| Compound | Symmetry | Method | Remark | Calculated band gap Eg [eV] |
|---|---|---|---|---|
| Mn-Pt-Ni compound Mn4Pt4Ni5 | #87 | r2SCAN | not the ground state | 0.00 |